Calculated properties

an N vacancy near the interface of Si3N4 on the polar faces of GaN, 1.2 Å into the amorphous Si3N4 from interface 1, the Ga face, (0001), of GaN against Si3N4 by TASK (remark: one site in one model; a metastable level in HSE06; the glass itself may hold the carrier; the same calculation in HSE06 missed its lab check) => thermodynamic charge transition level ε(+3/+2) referenced to the GaN valence band maximum 0.62 eV
O interstitial near where Al2SiO5 meets the (0001) face of GaN, 3.1 Å into the amorphous Al2SiO5 from interface 2, the N face, (000-1), of GaN against Al2SiO5, bonded to 1 Al + 1 O at charge +1, bonded to 1 Al + 1 Si at charge -2 by TASK (remark: one site in one model; one charge is only metastable; the glass itself may hold the carrier; the same calculation in HSE06 missed its lab check) => thermodynamic charge transition level ε(+1/0) referenced to the GaN valence band maximum -0.45 eV